According to B3LYP-D4/C-PCM, the intermediate in the aqueous cleavage of the Si-Si bond of Si(SiH3)2F-SiH3 (a cluster model of silicon) by HF2⁻ with NH4⁺ (3 further explicit waters, etchant at 1 mol/L, its parts already together, associative path; at this point: adduct) has a Si–Si(leaving group) distance of 2.342 Å.
According to B3LYP-D4/C-PCM, the third transition state in the aqueous cleavage of the Si-Si bond of Si(OH)3-SiH2F (a cluster model of silicon) by water (3 further explicit waters, in pure water, associative path; at this point: 3 H transfers) has a Si–Si(leaving group) distance of 4.131 Å and a magnitude of the imaginary frequency ν‡ of 882 cm-1.
According to B3LYP-D4/C-PCM, the third transition state (TS3) in the aqueous cleavage of the Si-Si bond of SiF3-SiH2F, a cluster model of silicon, by HF2⁻ (3 further explicit waters, etchant at 1 mol/L, associative path; at this point: Si-F forms and H transfer) has a Si–Si(leaving group) distance of 2.328 Å, a magnitude of the imaginary frequency ν‡ of 122 cm-1, a r(Si–F, forming) of 2.366 Å and an angle between the forming bond and the leaving-group bond of 66 °.